cubic MgO2(110) slab, 3.4 Å film; HSE06; electron affinity: 2.00 eV
Cu2CrSe4 (space group P-42m), sheet, 2 layers; r²SCAN+rVV10; electron affinity: 4.92 eV
SrIn2SnO6, (11-20) film, about 11 Å thick (on the ordered crystal's own axes), with Se for the outermost O; HSE06; electron affinity: 4.33 eV
rhombohedral LaYAsSb(11-20) slab (space group R3m), 4.3 Å film; r²SCAN+SOC; electron affinity: 3.16 eV
CsO4Br (space group I41/amd), (001) surface, 14.8 Å film; PBEsol; electron affinity: 3.92 eV
orthorhombic Li2ZrO3(010) slab (space group Cmmm), 9.5 Å film; HSE06; electron affinity: 1.66 eV
monoclinic AuGaS2(010) slab (space group Cc), 8.4 Å film; rev-vdW-DF2; electron affinity: 4.19 eV
tetragonal RbNaSe(100) slab (space group P4/nmm), 12.0 Å film; HSEsol; electron affinity: 1.83 eV